Computed values

Formula & Symmetry & System & observed & Method & Remark & Energy required to separate the solid into free neutral atoms [eV/atom] \\
\hline
ClOV & Pmmn & - & - & r2SCAN+rVV10 & - & 5.30 \\
Bi2MoO6 & P21/c & - & - & r2SCAN+rVV10 & - & 4.91 \\
Cr2O4Si & Fddd & - & - & DFT-r2SCAN & - & 5.61 \\
orthorhombic S2Si & - & - & cohesive energy = 4.21 eV per atom (heats of formation) & r2SCAN+rVV10 & - & 4.40 \\
monoclinic CaO5Si2 & - & - & - & DFT-r2SCAN & - & 6.30 \\
Ba9O30SrTi10 & P4 & - & - & DFT-r2SCAN & - & 6.45 \\
CaZn2 & Imma & - & - & DFT-r2SCAN & - & 1.99 \\
TeCl4 & C2/c & - & cohesive energy = 2.11 eV per atom (heats of formation) & r2SCAN+rVV10 & - & 2.35 \\
AsRb3S11Ta2 & Cc & - & - & DFT-r2SCAN & - & 4.12 \\
colquiriite AlCaF6Li & - & - & - & DFT-r2SCAN & - & 5.25 \\
AgBiP2S6 & P-1 & - & - & DFT-r2SCAN & it relaxed far from the starting structure & 3.31 \\
In3Pd2 & P-3m1 & geometry optimized with r2SCAN & - & RPA & - & 3.46 \\
scheelite-type BaO4W & - & - & - & DFT-r2SCAN & - & 6.44 \\
Cs2AgBiBr6 & Fm-3m & - & - & DFT-r2SCAN & - & 2.75 \\
spinel Fe2MnO4 & - & - & - & DFT-r2SCAN & - & 5.21 \\
marcasite-type OsP2 & - & - & - & DFT-r2SCAN & - & 5.55 \\
CdI2-type VCl2 & P-3m1 & - & cohesive energy = 3.98 eV per atom (heats of formation) & DFT-r2SCAN & - & 4.12 \\
AlCCr2 MAX phase & P63/mmc & - & - & DFT-r2SCAN & - & 4.68 \\
BaO11Ti5 & P21/c & - & - & r2SCAN+rVV10 & - & 6.85 \\
FeGdO3 & Pnma & - & - & DFT-r2SCAN & - & 6.20 \\
chalcopyrite Sb2SnZn & - & - & - & DFT-r2SCAN & - & 2.57 \\
orthorhombic CaCl2 & Pnnm & geometry: r2SCAN-rVV10 & cohesive energy = 4.17 eV per atom (heats of formation) & RPA & - & 4.02 \\
K2O5Si2 & Cc & - & - & DFT-r2SCAN & - & 5.52 \\
3R-Cl2Zr & - & - & - & DFT-r2SCAN & - & 4.72 \\
AlNi2Zr & Fm-3m & geometry optimized with r2SCAN & - & RPA & - & 5.00 \\
O2Sr & I4/mmm & geometry optimized with r2SCAN & - & diffusion Monte Carlo & - & 4.45 \\
gamma-Ni31Si12 & - & - & - & r2SCAN+rVV10 & - & 5.36 \\
magnetoplumbite-type Fe12O19Sr & - & - & - & DFT-r2SCAN & - & 5.28 \\
Ca2Fe2O5 & Pnma & - & - & DFT-r2SCAN & - & 5.49 \\
fluorite-type H2La & - & - & - & DFT-r2SCAN & - & 3.60 \\
YNiAl & P-62m & - & - & DFT-r2SCAN & - & 4.71 \\
beta-FeSi2 & - & - & - & DFT-r2SCAN & - & 4.95 \\